intermetallic MgAl (Pmma) by DFT (r2SCAN) -> imaginary dielectric function ε_2 (interband only) at 0.5 eV 70, imaginary dielectric function ε_2 (interband only) at 0.75 eV 67, imaginary dielectric function ε_2 (interband only) at 1 eV 58, imaginary dielectric function ε_2 (interband only) at 1.25 eV 39, imaginary dielectric function ε_2 (interband only) at 1.5 eV 54, imaginary dielectric function ε_2 (interband only) at 2 eV 23
yttrium iridium silicide Y₃IrSi₃ (C2/m) by DFT (r2SCAN) -> R at λ = 450 nm 42 %, R at λ = 550 nm 42 %, R at λ = 633 nm 39 %, R at λ = 650 nm 40 %
Hf2FeIn (P4/mmm) by DFT (r2SCAN) -> absolute local spin moment on Hf including SOC 0.25 Bohr magnetons, absolute local spin moment on Fe including SOC 1.88 Bohr magnetons, net spin magnetisation including spin-orbit coupling 0.97 μB per formula unit
C₆H₄CoN₄O₂ (P2₁2₁2₁) by r2SCAN+rVV10 -> occupation n_2p per N atom 3.2, barycentre of the filled part of the N 2p band referenced to the valence band edge E_v -5.56 eV, occupation n_1s per H atom 0.7, barycentre of the filled part of the H 1s band referenced to the valence band edge E_v -6.75 eV